* ScInN2 [Pmn21], 2 + 2 superlattice: SevenNet-0 (machine-learned potential) bulk modulus B 129 GPa
* orthorhombic W2CoIr [Pmma, orthorhombic], 1 + 1 superlattice: PET-OMat-S (machine-learned potential) bulk modulus B 288 GPa
* monoclinic CoVS3 [P21/m, monoclinic]: MACE-MPA-0 (machine-learned potential) bulk modulus B 66 GPa
* Ti4WRu3 [P4/mmm]: PET-MAD-S 1.6 (machine-learned potential) bulk modulus B 169 GPa
* U2CuNiP4 [P-4m2], 1 + 1 superlattice: PET-OMat-S (machine-learned potential) bulk modulus B 129 GPa
* triclinic Ru2P2SeS [P-1, triclinic], 4 + 4 superlattice: SevenNet-l3i5 (machine-learned potential) bulk modulus B 150 GPa
* tetragonal Pb2SeS [P4/mmm, tetragonal], 3 + 3 superlattice: PET-MAD-S 1.6 (machine-learned potential) bulk modulus B 52 GPa
* tetragonal NbW2Al [P4/mmm, tetragonal]: PET-MAD-S 1.6 (machine-learned potential) bulk modulus B 220 GPa
* ZnHg2TeSe2 [Cmc21]: Stillinger-Weber (force field) bulk modulus B 55 GPa
* trigonal Mg2Y3Zn [P-3m1, trigonal]: SevenNet-l3i5 (machine-learned potential) bulk modulus B 45 GPa
* TaNbMo8 [P4/m], 1 + 1 superlattice: SevenNet-0 (machine-learned potential) bulk modulus B 232 GPa
* cubic dipalladium silicide [Fm-3m, cubic]: DFT (PBEsol) bulk modulus B 182 GPa
* orthorhombic Y2Cr2In [Cmmm, orthorhombic]: PET-OMat-S (machine-learned potential) (remark: doubtful: it relaxed to a cell whose proportions differ from the given one's by over 8%) bulk modulus B 65 GPa
* orthorhombic ZrNbCN [Pmma, orthorhombic]: SevenNet-0 (machine-learned potential) bulk modulus B 260 GPa
* orthorhombic Co4NiPt [Pmn21, orthorhombic], 2 + 2 superlattice: SevenNet-0 (machine-learned potential) bulk modulus B 200 GPa
* hexagonal V4C2SnGe [P-6m2, hexagonal], 1 + 1 superlattice: PET-MAD-S 1.6 (machine-learned potential) bulk modulus B 147 GPa
* tetragonal TaZrInGa [P4mm, tetragonal]: DFT (PBEsol) bulk modulus B 132 GPa
* Ni2Pd2GeSi [P4mm], 1 + 1 superlattice: MACE-MPA-0 (machine-learned potential) bulk modulus B 141 GPa
* Co4LiGaGe2 [P4/mmm], 1 + 1 superlattice: PET-OMat-S (machine-learned potential) bulk modulus B 159 GPa
* triclinic Ir2Sn2SeS [P-1, triclinic], 4 + 4 superlattice: PET-OMat-S (machine-learned potential) bulk modulus B 118 GPa
* trigonal Bi2Se2ICl [P3m1, trigonal], 1 + 1 superlattice: PET-OMat-S+D3(BJ) (machine-learned potential) bulk modulus B 23 GPa
* rhombohedral Ru2Pt3 [R-3m, rhombohedral]: SevenNet-0 (machine-learned potential) bulk modulus B 249 GPa
* orthorhombic Ta5Nb5Mn2 [Pmma, orthorhombic], 2 + 2 superlattice: SevenNet-l3i5 (machine-learned potential) bulk modulus B 187 GPa
* orthorhombic In3Ga3As2Sb4 [C222, orthorhombic], 1 + 1 superlattice: MACE-MPA-0 (machine-learned potential) bulk modulus B 49 GPa